First-principles data

formula, symmetry, system, theory, result
CoRu, Cmcm, "(001) surface, 7.8 Å film", DFT (PBEsol), avg. NN distance r_NN 2.388 angstrom; slab thickness between the outermost nuclei 5.994 angstrom; minimum distance between any two atoms 2.303 angstrom
InBiGaAlSb4, I-4, "(100) surface, 6.4 Å film", DFT (PBEsol), avg. NN distance r_NN 2.703 angstrom; slab thickness between the outermost nuclei 6.134 angstrom; minimum distance between any two atoms 2.643 angstrom
GaAl5N6 (gallium aluminum nitride), No. 157, "(10-10) surface, 14.1 Å film", DFT (PBEsol), avg. NN distance r_NN 1.865 angstrom; slab thickness between the outermost nuclei 12.61 angstrom; minimum distance between any two atoms 1.789 angstrom
2H-CuAlO2, P63/mmc, "(11-20) surface, 5.8 Å film", DFT (PBE), avg. NN distance r_NN 1.828 angstrom; slab thickness between the outermost nuclei 4.500 angstrom; minimum distance between any two atoms 1.780 angstrom
Fe-Co compound FeCo2, No. 164, "(0001) surface, 18.5 Å film", DFT (PBE), avg. NN distance r_NN 2.495 angstrom; slab thickness between the outermost nuclei 16.44 angstrom; minimum distance between any two atoms 2.479 angstrom
TiVO4 (titanium vanadium oxide), No. 65, "(1 0 0) surface, 12.9 Å film", DFT (PBEsol), avg. NN distance r_NN 1.832 angstrom; slab thickness between the outermost nuclei 12.55 angstrom; minimum distance between any two atoms 1.736 angstrom
SrZrTe6, Amm2, "sheet, 2 layers", PBE+D3(BJ), avg. NN distance r_NN 3.065 angstrom; distance between the outermost atomic planes 21.84 angstrom; average layer-to-layer distance 12.66 angstrom
ordered Hf0.5Ti0.5Si, No. 26, "(0 1 0) surface, 10.3 Å film", DFT (PBE), avg. NN distance r_NN 2.516 angstrom; slab thickness between the outermost nuclei 9.335 angstrom; minimum distance between any two atoms 2.387 angstrom